DFT results

V3SbO10 (#85) was studied in r2SCAN+rVV10, where its ΔH_f equals -2.2 eV per atom. Within r2SCAN+rVV10, AgScSeS (R3m) is found to have a ΔH_f of -1.3 eV per atom. cubic BaTiO3 (Pm-3m) was studied in DFT (r2SCAN), where its ΔH_f equals -3.4 eV per atom. When BaTiO3 (P4mm) is measured, the formation enthalpy is -1659.8 kJ/mol (298 K). Within DFT (r2SCAN), Al6CoSi2 (#189) is found to have a ΔH_f of -0.1 eV per atom. ZrTi2O (Cmmm) was studied in r2SCAN+rVV10, where its ΔH_f equals -1.6 eV per atom. Within DFT (r2SCAN), RaTe (#225) is found to have a ΔH_f of -2.0 eV per atom. Zn2CuLuTe3Se (#160) was studied in r2SCAN+rVV10, where its ΔH_f equals -0.8 eV per atom. Within hybrid DFT (HSE06), Cs4B6Sb11 (R3) is found to have a ΔH_f of -0.2 eV per atom. Ba3P2 (I-42d) was studied in r2SCAN+rVV10, where its ΔH_f equals -1.3 eV per atom. Experimentally, Ba3P2 (phase not stated) has a formation enthalpy of -118 kcal/mol, or -1.02 eV/atom (298 K). MnCoGa2 (Pnma) was studied in DFT (r2SCAN), where its ΔH_f equals -0.1 eV per atom. Within DFT (r2SCAN), Ga2SrO4 (#62) is found to have a ΔH_f of -2.4 eV per atom. Ga2BeS4 (#82) was studied in r2SCAN+rVV10, where its ΔH_f equals -0.9 eV per atom.